Computed values

Within DFT-PBEsol, monoclinic La₄PtAu₃Ge₈ (space group Cm, monoclinic) is found to have an energy of mixing from LaPtGe2 and LaAuGe2 in the Cmcm structure of -3.757 meV/atom.